Simulation summary

## Mn3PtNi2Sb3 (P3m1)
DFT-PBEsol results
formation energy: -0.21 eV per atom

## SrSnO3 (P3m1)
MACE-MPA-0 (machine-learned potential) results
formation energy: -2.03 eV per atom

## CdN2 (I4/mmm)
DFT (LDA) results
formation energy: 0.49 eV per atom

## ordered Si0.5Sn0.5 (Pmm2)
SevenNet-l3i5 (machine-learned potential) results
formation energy: 0.15 eV per atom